Q: What does optB88-vdW//rev-vdW-DF2 give for the elementary step CH₂CCHCH* + * → CH₂CCHC* + H* on Ir(111) (remark: the same calculation in rev-vdW-DF2 missed its lab check)?
A: The activation barrier from the adsorbed reactant is 0.56 eV.

Task: estimate the RPBE//rev-vdW-DF2 result for the elementary step CHNH₂* → CHNH* + H* at the Hf/N-terminated (100) surface of HfN.
Answer: activation barrier from the adsorbed reactant 0.50 eV

Q: What does r2SCAN+rVV10//rev-vdW-DF2 give for dissociation of adsorbed CH₂N into CH₂* and N* on Al-terminated RuAl(100) (remark: the same calculation in rev-vdW-DF2 missed its lab check)?
A: The activation barrier from the adsorbed reactant is 1.86 eV.

Q: What does r2SCAN+rVV10//rev-vdW-DF2 give for the reaction CHC(CH)NCH* → CHCCH* + HCN* on Si-terminated CoSi2(111) (remark: the same calculation in rev-vdW-DF2 missed its lab check)?
A: The activation barrier from the adsorbed reactant is 0.84 eV.

Q: What does r2SCAN+rVV10//rev-vdW-DF2 give for the reaction Mo(cyclo[CCHCHCHCH])(Cp)* → Mo(Cp)* + cyclo[CCHCHCHCH]* on Mo(321) (remark: the same calculation in rev-vdW-DF2 missed its lab check)?
A: The activation barrier from the adsorbed reactant is 0.35 eV.

Task: estimate the RPBE//rev-vdW-DF2 result for the reaction AlH(Me-amd)* → Al(Me-amd)* + H* on Al/Ir-terminated IrAl(110) (Me-amd: N,N'-dimethylacetamidinate) (remark: a bond is so stretched that an adsorbate may be little more than its pieces).
Answer: activation barrier from the adsorbed reactant 0.20 eV

Task: estimate the RPBE//rev-vdW-DF2 result for the elementary step CH₃CH₂I* + * → CH₃CHI* + H* on Ru(0001) (remark: only an estimate, as no saddle converged; further bonds break past the saddle; the top lies below the separated reactants or products).
Answer: activation barrier from the adsorbed reactant 0.45 eV and energy of the transition state relative to the gas-phase reactant 0.00 eV

Task: estimate the RPBE//rev-vdW-DF2 result for the elementary step HCN* + * → CH* + N* on Co(0001).
Answer: activation barrier from the adsorbed reactant 1.31 eV and energy of the transition state relative to the gas-phase reactant 0.30 eV

Q: What does RPBE//rev-vdW-DF2 give for dissociation of adsorbed CH₂CHC into CHCHC* and H* on Si-terminated Mo₃Si(110)?
A: The activation barrier from the adsorbed reactant is 0.90 eV.

Task: estimate the rev-vdW-DF2 result for the dissociation of SiF₃I* into SiF₃* and I* on Si-terminated hexagonal MoSi₂(10-11) (remark: this method missed its lab check).
Answer: activation barrier from the adsorbed reactant 0.38 eV and energy of the transition state relative to the gas-phase reactant 0.02 eV

Q: What does rev-vdW-DF2 give for breakdown of SiH₃CH₂CHCH₂ already adsorbed on Ni/Si-terminated NiSi(111) into CH₂CHCH₂* and SiH₃* (remark: this method missed its lab check; a much lower path may exist)?
A: The activation barrier from the adsorbed reactant is 1.54 eV and the energy of the transition state relative to the gas-phase reactant is -0.19 eV.

Task: estimate the RPBE//rev-vdW-DF2 result for the reaction Ti(NH3)(Cp)* → Ti(NH3)* + (Cp)* on N/Ti-terminated TiN(100).
Answer: activation barrier from the adsorbed reactant 1.84 eV